Calculated properties

| formula | space group | functional | remark | mixing energy relative to Ge₂Bi₂Se₂Te₃ and Ge₂Bi₂S₂Te₃ in the Cm structure [meV/atom] |
|---|---|---|---|---|
| Ge₂Bi₂SeSTe₃ | Cm, monoclinic | SevenNet-0 (machine-learned potential) | doubtful: the cell and its end members may not have kept one structure | 1.431 |